Calculated properties

Q: What does HSE06 hybrid DFT give for a Pd interstitial (Pd$_\text{i}$) in macedonite (lead titanium oxide) (remark: this charge state isn't settled)?
A: The distance between Pd and its nearest neighbor O in the +3 charge state is 1.97 Å.

Q: What does B3LYP-D4/C-PCM give for the second transition state in the aqueous cleavage of the Si-O bond of Si(OH)3-OAs(OH)2 (a cluster model of arsenic-doped oxide) by two HF (3 further explicit waters, etchant at 1 mol/L, its parts already together, associative path; at this point: 2 H transfers)?
A: The Si–O distance to the leaving group is 1.794 Å and the magnitude of the imaginary frequency ν‡ is 636 cm^-1.

Q: What does rev-vdW-DF2//r2SCAN+rVV10 give for the reaction GeH4(g) → GeH3* + H* (dissociative adsorption; GeH3 goes to the In rest atom and H to the In adatom) at an adatom and the nearest rest atom (bare In and bare In) on clean InN(0001)-2×2 with In adatoms (1.30 nm² cell) (remark: r2SCAN+rVV10 missed its lab check on barriers; its electronic state is in doubt; the path was followed in a higher electronic state; the surface has already gained unpaired spins)?
A: The activation barrier relative to the adsorbed state is 0.55 eV and the E$_{a}$,overall (largest energy increase from any state to a later one) is 0.55 eV.

Task: estimate the r2SCAN+rVV10 result for a 4-atom aluminum nucleus on the clean GaN(10$\bar{1}$0) surface (lowest-energy structure found, unreacted with the surface) (remark: this method missed its lab check; the intact adatom is only metastable; the program warned about an electronic state).
Answer: average adatom–adatom binding energy per atom of the cluster, isolated-adatom reference (positive = attractive) 0.59 eV and energy to remove one atom from the cluster as an isolated adatom 1.09 eV

Q: What does optB86b-vdW on r2SCAN geometries give for Be$_\text{i}$ migration in zirconium [P6$_{3}$/mmc, #194] (remark: not checked against measurements)?
A: The dissolution energy of Be at the rate-limiting saddle point (reference: bulk beryllium) is 1.99 eV.

Q: What does HSE06+rVV10 on r2SCAN+rVV10 geometries give for one Sc atom on free-standing monolayer h-BN with a four-atom hole (one N and its three neighbours) whose 6 rim atoms each carry one H (remark: the same calculation in r2SCAN+rVV10 missed its lab check; a lower state that displaces an atom of the sheet isn't counted)?
A: The E$_{sheet}$ + E$_{free}$ atom − E$_{sheet}$+atom at the most stable site is 0.37 eV and the lowest-energy-site energy with respect to an adatom on the pristine monolayer is -0.08 eV.

Q: What does r2SCAN-D4/SMD//B3LYP-D4 give for the aqueous cleavage of the Si-H bond of Si(GeH3)3-H (a cluster model of SiGe) by water (helped by H3PO4) (3 further explicit waters, etchant at 1 mol/L, direct path with no adduct) (remark: this method missed its lab check; the change with temperature is unreliable)?
A: The lg(k/s⁻¹) per bond from Eyring theory at 80 °C and c(etchant) = 1 mol/L is -8.4 and the lg(k/s⁻¹) per bond from Eyring theory at 160 °C and c(etchant) = 1 mol/L is -6.4.

Task: estimate the r2SCAN meta-GGA result for a Ga atom (bonded to 4 O; 3.35 Å from the defect) at interstitial H (charge -1; as a hydroxyl; nearest metals Zn at 2.3 Å, Ga at 2.4 Å, Ga at 2.5 Å, Zn at 2.6 Å and Ga at 3.3 Å) in amorphous GaZnO_x (Ga/Zn = 2/1) (remark: not checked against measurements; a learned potential made the glass; it may ionize in a larger cell; metals trap two of the electrons; without the cell's charged background, about 0.2 eV higher per unit of positive charge; with the core hole its sign may differ).
Answer: initial-state Ga 1s core-level binding energy shift relative to the Ga average in the defect-free film -0.05 eV and Ga 1s binding energy shift in the initial-state approximation, relative to the same atom without the defect -0.27 eV

Q: What does transition-state theory with Eckart tunneling on PBE0-D3(BJ)//ωB97X-D3(BJ) give for the protolytic elimination of HCl from ReCl$_{5}$ + N$_{2}$H$_{4}$ to form Re(NH$_{2}$NH)Cl$_{4}$ in the gas phase (remark: the same calculation in ωB97M-V missed its lab check on rates; overstated, as the saddle lies below the reactants; strong spin-orbit coupling is left out)?
A: The log10 rate constant (cm3 molecule-1 s-1, 100 °C, high-P limit) is -9.4, the log10 rate constant (cm3 molecule-1 s-1, 200 °C, high-P limit) is -9.6, the log10 rate constant (cm3 molecule-1 s-1, 300 °C, high-P limit) is -10.2 and the log10 rate constant (cm3 molecule-1 s-1, 400 °C, high-P limit) is -10.7.

Task: estimate the ωB97M-V/SMD//B3LYP-D4 result for the wet-etch step in which aqueous OH⁻ and N(CH$_{3}$)$_{4}$⁺ together break the Ge-Si bond of the SiGe model GeH(SiH$_{3}$)$_{2}$-SiH$_{3}$ (direct mechanism with no adduct intermediate, 3 additional explicit waters, preformed etchant complex at 1 mol/L) (remark: this method missed its lab check; ωB97M-V's barriers for Ge and SiGe are far above those from measured etch rates).
Answer: activation free energy at 25 °C (largest rise from the reactants or any earlier minimum) 119.3 kJ mol⁻¹ and log10 of the per-bond transition state theory rate in s⁻¹ at 25 °C with 1 M preformed etchant complex -8.1

Q: What does optB88-vdW//rev-vdW-DF2 give for Mo(PhEt)2 adsorbed on Mo(110) precovered with 9.1 CO per nm² (1.75 nm² cell, PhEt: ethylbenzene) (remark: the same calculation in rev-vdW-DF2 missed its lab check on clean surfaces; includes a transfer of charge that depends on the cell, and is probably overstated)?
A: The adsorbate binding energy (negative = attractive) is -2.36 eV.

Q: What does HSE06 hybrid DFT give for a Ge vacancy near the interface of pseudomorphic Si0.5Ge0.5 on Si(001) (2.1 Å into the Si0.5Ge0.5 from interface 1, at a site bonded to 4 Si) (remark: one site in one model; a nearby site is lower; a lower state of another sort isn't counted; this method missed its lab check)?
A: The ε(0/-1) − E$_{VBM}$, Si$_{0.5}$Ge$_{0.5}$ is 0.36 eV, the thermodynamic transition level (0/-1), energy below the conduction band edge of Si$_{0.5}$Ge$_{0.5}$ is 0.38 eV, the 0/-1 trap level above the silicon valence band edge is 0.87 eV and the depth of the (0/-1) transition level below the Si conduction band edge is 0.25 eV.

Q: What does HISS give for a Ga vacancy near the interface of pseudomorphic Al0.5Ga0.5N on GaN(0001) (4.1 Å into the Al0.5Ga0.5N from interface 1, the Ga face, (0001), of GaN against Al0.5Ga0.5N, at a site bonded to 4 N) (remark: one site in one model; a metastable level in HSE06; the defect moves or rebonds away from this site; a broken-symmetry spin state; the same calculation in HSE06 missed its lab check)?
A: The ε(+2/+1) − E$_{VBM}$, GaN is 0.12 eV.

Task: estimate the r2SCAN+rVV10 result for the etch step (*O)3SiCl + HF(g) + H2O(g) → (*O)2SiClF + *OH + H2O(g) (HF breaking the Si-O back bond, with H2O as the proton's relay) on α-cristobalite SiO$_{2}$(101) slab terminated with Cl at an areal density of 4.9 nm⁻² (supercell cross-section 1.63 nm²) (remark: so low a frequency is only rough).
Answer: lower limit on the imaginary-mode frequency ν$_{i}$ at the saddle point 36 cm^-1

Task: estimate the r2SCAN meta-GGA result for vacancy-mediated migration of Sb in Al$_{3}$Ru$_{2}$ [I4/mmm, #139] (Sb on an Ru site next to an Ru vacancy, the lowest-energy complex having Sb shifted to Al's site, μ limits set by elemental references or spontaneous vacancies, other phases excluded) (remark: this method missed its lab check; an upper bound; diffusion in real samples may be far faster).
Answer: diffusion activation energy at the equilibrium vacancy concentration under Ru-rich conditions 5.66 eV and diffusion activation energy at the equilibrium vacancy concentration under Al-rich conditions 3.74 eV

Q: What does harmonic transition-state theory on optB88-vdW//rev-vdW-DF2 give for the reaction Ru(hfac)2(CO)2* → Ru(hfac)2(CO)* + CO* on Ru(0001) precovered with 23.9 B per nm² (1.59 nm² cell, hfac: hexafluoroacetylacetonate) (remark: the same calculation in rev-vdW-DF2 missed its lab check on clean surfaces' barriers; the barrier may be too high, as the path starts above the reactants' lowest state; the search may have missed a lower arrangement of the layer; may be too fast, as any rise to the separated fragments isn't counted)?
A: The log10 k$_{fwd}$ (s⁻¹) at 200 °C is -2.1, the log10 k$_{fwd}$ (s⁻¹) at 300 °C is 0.6, the log10 k$_{fwd}$ (s⁻¹) at 400 °C is 2.4 and the base-10 logarithm of the reactive sticking coefficient at 300 °C is -7.8.

Task: estimate the HSE06 hybrid DFT result for Ta incorporated on the Hf sublattice (Ta$_\text{Hf}$) in hafnium dioxide [Pca2$_{1}$, #29] (charge 0, spin 1/2, about C1 symmetry, nucleus: Hf with 7 O at 2.04 to 2.26 Å, 3.38 Å from the atom with the most spin) (remark: the electron may be partly the host's own).
Answer: net spin within the atom's Voronoi cell 0.006 electrons and integrated d spin density inside the atomic PAW sphere 0.005 electrons

Q: What does HSE06 at r2SCAN's lattice give for N on Se's site next to a vacancy of Se in zinc-blende ZnSe [F-43m] (charge -1, Cs symmetry, local vibrational mode: the 3rd highest of 4, mainly a stretch of Zn-N) (remark: the structure may be metastable in r2SCAN)?
A: The harmonic frequency calculated in the 64-atom host supercell with one k-point is 518 cm^-1.

Q: What does transition-state theory on HSE06-D3(BJ)//r2SCAN+rVV10 with a ωB97M-V cluster correction give for the reaction N-H* + Nb(OEt)5 → N-Nb(OEt)4* + EtOH (first ligand exchange) on β-Si$_{3}$N$_{4}$(0001) surface with 6.0 NH$_{2}$/nm² and 6.0 NH/nm² (slab area 1.50 nm² per cell) (remark: r2SCAN+rVV10 missed its lab check on barriers; the products lie above the transition state)?
A: The log10(k/s⁻¹) from the adsorbed state at 100 °C is 1.5, the log10(k/s⁻¹) from the adsorbed state at 200 °C is 3.9, the log10(k/s⁻¹) from the adsorbed state at 300 °C is 5.5 and the log10(k/s⁻¹) from the adsorbed state at 400 °C is 6.6.

Q: What does HSE06 on r2SCAN geometries give for an O atom (of a hydroxyl; neighbours Zn at 1.94 Å (which has 4 O), Zn at 2.14 Å (5 O), In at 2.45 Å (4 O); H at 0.977 Å; 0.98 Å from the defect) at interstitial H (charge -1; as a hydroxyl; nearest metals Zn at 2.4 Å, Zn at 2.9 Å, In at 2.9 Å, Zn at 2.9 Å and In at 3.0 Å) in amorphous InZnO_x (In/Zn = 1/3) (remark: such values missed their lab check; a learned potential made the glass; it may ionize in a larger cell; metals trap two of the electrons, and in HSE06 such forms are almost never as stable as charge +1; includes a lasting rearrangement of the glass)?
A: The C_Q(¹⁷O) is -5.96 MHz and the electric-field-gradient (EFG) asymmetry η is 0.32.

Q: What does r2SCAN+rVV10 give for one Mn atom on free-standing pristine monolayer WSe$_{2}$ in the 1H phase, under 2% biaxial tension (most stable binding configuration)?
A: The out-of-plane distance from the centre plane of the sheet is 0.14 Å, the q$_{Bader}$(Mn) is 0.58 e, the Hirshfeld spin population of Mn, N↑ − N↓ is 2.48 Bohr magnetons, the total magnetic moment is 3 Bohr magnetons, the d$_{min}$(Mn–W) is 2.34 Å and the d$_{min}$(Mn–Se) is 2.48 Å.

Q: What does r2SCAN+rVV10 give for a free-standing (100) film of 6 cation layers cut from polar orthorhombic (Pca21) ZrO2 (polar axis c, 1×2 cell, bare, doped with 2 In for Zr and 1 O vacancy per 51 Å² cell, dopants in the second cation layer) (remark: not checked against measurements)?
A: The solution energy per indium atom from bixbyite In$_{2}$O$_{3}$, releasing monoclinic ZrO$_{2}$ is 0.703 eV per In and the change in vacuum-level offset upon doping (face nearer the dopants minus far face) is 0.17 eV.

Q: What does r2SCAN+rVV10 give for an MFM capacitor of tetragonal (P4mm) PbZr$_{0.5}$Ti$_{0.5}$O$_{3}$ (001) with its TiC(001) top and bottom electrodes shorted (17 cation planes thick, ending in (Zr,Ti)O2, ordered alloy, rock-salt TiC strained to fit the film, abrupt single-domain model) (remark: not checked against measurements; the electrode is strained by up to 7.7%; carriers spilled into the film in r2SCAN+rVV10, so barriers and fields reflect a pinned band edge, not the interface)?
A: The out-of-plane electric field E$_{z}$ inside the film (negative if antiparallel to P) is -3.8 MV/cm.

Q: What does r2SCAN meta-GGA give for an O atom (bonded to 1 In, 1 Ga and 2 Zn at 1.92 to 2.15 Å) in amorphous InGaZnO_x (In/Ga/Zn molar ratio 1/2/1) (quenched, defect-free, sample ID 6) (remark: such values missed their lab check; a learned potential made the glass; the sign means little, as η is near 1)?
A: The C_Q(¹⁷O) is 2.86 MHz and the electric-field-gradient (EFG) asymmetry η is 0.94.